Simulation summary

Crystal & Case & Method & Remark & Result \\
\hline
a-InGaZnO4 cooled at a rate of 270 × 10¹² K/s & O atom (bonded to 1 In, 2 Ga and 1 Zn; 2.85 Å from the defect) at interstitial H (charge -1; as a hydroxyl; nearest metals Ga at 2.5 Å, Zn at 2.6 Å, Ga at 2.6 Å, In at 2.8 Å and Ga at 3.0 Å) & r²SCAN & such values missed their lab check; a learned potential made the glass; metals trap two of the electrons, and in HSE06 such forms are almost never as stable as charge +1; includes a lasting rearrangement of the glass & ¹⁷O C_Q 3.35 MHz; asymmetry parameter of the nuclear quadrupole interaction 0.15 \\
methylated a-SiO2 slab modeling SiOCH, bearing 2.8 Si-CH3 groups and 1.4 OH groups per nm² & reaction OH* + MeSH → SMe* + H2O (MeSH = methanethiol), 1.45 nm² of surface per supercell & r²SCAN+rVV10 & not checked against measurements; one patch of a glass that a learned potential made; the slab may have a lower form & energy change of reaction from isolated reactants to adsorbed products 0.10 eV; reaction energy between isolated reactants and isolated products 0.44 eV; product desorption energy 0.34 eV \\
reaction Al(CH3CH(CH2)CH3)2* → Al(CH3CH(CH2)CH3)* + CH3CH(CH2)CH3* on Al-terminated Al3Ta(110) & - & harmonic transition-state theory on RPBE//rev-vdW-DF2 & only an estimate, as no saddle converged & lg(k_fwd/s⁻¹) at 200 °C 13.0; lg(k_fwd/s⁻¹) at 300 °C 13.0; lg(k_fwd/s⁻¹) at 400 °C 12.9; log10 of the reverse rate constant in s⁻¹ at 300 °C, per site at unit coverages 12.1 \\
beta-silicon nitride & antimony replacing silicon (Sb_Si), net spin moment: 1 μB for charge 0, 0 μB for charge -1, metastable defect configuration for charge 0 & DD-r²SCAN + one-dimensional multiphonon theory with HSE06 coupling & it has rearranged away from the named sites; one charge is never the lowest (negative U); from an extrapolated curve; other routes probably dominate; near or past the s-wave limit, so it only shows fast capture; such values missed their lab check badly, and real capture can be far faster & direct MPE hole capture cross section at room temperature (initial charge -1) 4.2e-17 cm² \\